Calculations on atomic Ta adsorbed on Al-terminated Al3Ta(110) precovered with 2.9 I per nm² (1.4 nm² cell) with optB88-vdW//rev-vdW-DF2 (remark: the same calculation in rev-vdW-DF2 missed its lab check on clean surfaces; an adsorbed state may be short-lived) yield a formation energy relative to Ta(s) of 0.82 eV and an adsorption energy relative to that on the clean surface (positive = destabilized) of -1.32 eV.

With RPBE//rev-vdW-DF2, we obtain for OH adsorbed on Mo(321) precovered with 5.4 I per nm² (1.11 nm² cell) (remark: the same calculation in rev-vdW-DF2 missed its lab check on clean surfaces) a formation energy referenced to gas-phase H2O and H2 of -0.58 eV and an adsorption energy relative to that on the clean surface (positive = destabilized) of 0.87 eV.